DFT results

r²SCAN gives Ir5Zn in P4/mmm a N(E_F) of 0.90 per eV per atom.